First-principles data

| Compound | Space group | System | Method | Result |
|---|---|---|---|---|
| NaIrTe2 | P-3m1 | - | HISS | wavenumber of the lowest-lying optical phonon at the Brillouin zone centre (negative if imaginary) 108.7 cm^-1 |
| CaSnS3 | Pnma | - | DFT-PBEsol | wavenumber of the lowest-lying optical phonon at the Brillouin zone centre (negative if imaginary) -54.82 cm^-1 |
| AgCu2AsTe4 | I-42m | -0.8% equibiaxial strain in (001) | DFT-PBEsol | wavenumber of the lowest-lying optical phonon at the Brillouin zone centre (negative if imaginary) 37.81 cm^-1 |
| AuAg2In | I4/mmm | - | HISS | wavenumber of the lowest-lying optical phonon at the Brillouin zone centre (negative if imaginary) 73.98 cm^-1 |
| AsSbOS2 | P4/nmm | - | rVV10 | wavenumber of the lowest-lying optical phonon at the Brillouin zone centre (negative if imaginary) -205.2 cm^-1 |
| Sc3Te2Se | P-3m1 | - | DFT (r2SCAN) | wavenumber of the lowest-lying optical phonon at the Brillouin zone centre (negative if imaginary) 95.68 cm^-1 |
| Mn2CoAl | F-43m | under uniaxial strain of +1% in the [001] direction, other dimensions fixed | MACE-MPA-0 (machine-learned potential) | wavenumber of the lowest-lying optical phonon at the Brillouin zone centre (negative if imaginary) 163.7 cm^-1 |
| ordered AlAs0.5Sb0.5 | Pmn2_1 | - | PET-OMAD-S (machine-learned potential) | wavenumber of the lowest-lying optical phonon at the Brillouin zone centre (negative if imaginary) 46.05 cm^-1; mean phonon thermal conductivity κ_ph at a temperature of 300 K 23.35 W/(m·K); Tr(κ_L)/3 at room temperature with zero isotopic mass variance 23.62 W/(m·K) |
| CsClF6 | R-3 | -1.6% biaxial strain in the (0001) plane | DFT-PBEsol | wavenumber of the lowest-lying optical phonon at the Brillouin zone centre (negative if imaginary) 50.93 cm^-1; average high-frequency dielectric constant 2.478; directionally averaged long-wavelength refractive index 1.574; birefringence (n_e − n_o) 0.014 |
| Sc4Co | I4/m | +1% equibiaxial strain in (100) | MACE-MPA-0 (machine-learned potential) | wavenumber of the lowest-lying optical phonon at the Brillouin zone centre (negative if imaginary) 95.33 cm^-1 |
| CsNa4CuO2Se | P4/mmm | - | r2SCAN+D3(BJ) | wavenumber of the lowest-lying optical phonon at the Brillouin zone centre (negative if imaginary) 35.60 cm^-1; average high-frequency dielectric constant 3.550; directionally averaged long-wavelength refractive index 1.884 |
| BaFeRhP2 | I-4m2 | -0.5% uniaxial strain along [001] | PET-OMat-S (machine-learned potential) | wavenumber of the lowest-lying optical phonon at the Brillouin zone centre (negative if imaginary) 82.94 cm^-1 |